Simulation summary

PBE run on MnPt6Ni5 [P4/mmm, #123], +2% biaxial strain in (001), no Poisson relaxation finished: near-Fermi-level density of states (DOS, window half-width ≈ 0.4 eV) = 1.375 states/eV per atom, spin polarization ratio near the Fermi energy = -41.01 %, highest spin magnetic moment among all atomic sites = 3.781 μB, mean biaxial stress (tension positive) = 7.972 GPa
AM05 run on Hf2ZrNbO8 [P-42m, #111] (remark: doubtful) finished: near-Fermi-level density of states (DOS, window half-width ≈ 0.4 eV) = 0.335 states/eV per atom
PBEsol run on spinel-type Fe2AlO4, +0.75% equibiaxial strain in (111) finished: near-Fermi-level density of states (DOS, window half-width ≈ 0.4 eV) = 0.452 states/eV per atom, spin polarization ratio near the Fermi energy = -67.51 %, highest spin magnetic moment among all atomic sites = 3.829 μB, elastic strain energy = 0.830 meV/atom, mean biaxial stress (tension positive) = 2.279 GPa
rev-vdW-DF2 run on TiPd4Te6Se4 [P3m1, #156] finished: near-Fermi-level density of states (DOS, window half-width ≈ 0.4 eV) = 0.509 states/eV per atom
GFN1-xTB (tight binding) run on Ti2Pt2SSe7 [P3m1, #156] (remark: doubtful: it relaxed to a cell whose proportions differ from the given one's by over 8%) finished: near-Fermi-level density of states (DOS, window half-width ≈ 0.4 eV) = 0.886 states/eV per atom
r²SCAN+D3(BJ) run on Ag2CuAl9 [P4/mmm, #123] finished: near-Fermi-level density of states (DOS, window half-width ≈ 0.4 eV) = 0.346 states/eV per atom
PBE run on NiS [P63/mmc, #194] finished: near-Fermi-level density of states (DOS, window half-width ≈ 0.4 eV) = 1.018 states/eV per atom
PBEsol run on HfZrN2 [C2, #5], fixed HfNbN2 cell finished: near-Fermi-level density of states (DOS, window half-width ≈ 0.4 eV) = 0.278 states/eV per atom
LAK run on Ta3VC4 [P21/m], +2% biaxial strain in the (001) plane finished: near-Fermi-level density of states (DOS, window half-width ≈ 0.4 eV) = 0.369 states/eV per atom
rev-vdW-DF2 run on Ba2Ni5Ge4 [C2/m], +1.6% biaxial strain in the (010) plane, other dimensions held finished: near-Fermi-level density of states (DOS, window half-width ≈ 0.4 eV) = 0.603 states/eV per atom
r2SCAN run on Sc5Pb3 [P63/mcm, #193] finished: near-Fermi-level density of states (DOS, window half-width ≈ 0.4 eV) = 0.653 states/eV per atom
PBE+D3(BJ) run on LiInI4 [R-3m, #166] finished: near-Fermi-level density of states (DOS, window half-width ≈ 0.4 eV) = 0.653 states/eV per atom
PBEsol run on CoNi4Si10 [Immm, #71], +2% biaxial strain in (010), no Poisson relaxation (remark: doubtful: the average over energy may be far from the value at the Fermi level itself, and can even change the other way) finished: near-Fermi-level density of states (DOS, window half-width ≈ 0.4 eV) = 0.240 states/eV per atom
PBE run on LiNbS2 [P-6m2, #187], -1% equibiaxial strain in (0001) finished: near-Fermi-level density of states (DOS, window half-width ≈ 0.4 eV) = 0.328 states/eV per atom, elastic strain energy = 1.855 meV/atom, mean biaxial stress (tension positive) = -1.797 GPa
PBE run on Mo2C [Pbcn, #60], uniaxial [100] strain of +3% finished: near-Fermi-level density of states (DOS, window half-width ≈ 0.4 eV) = 0.626 states/eV per atom, elastic strain energy = 9.784 meV/atom, axial stress under uniaxial loading (tensile positive) = 8.552 GPa
RPBE run on SnSi2 [Cm] (remark: doubtful) finished: near-Fermi-level density of states (DOS, window half-width ≈ 0.4 eV) = 0.092 states/eV per atom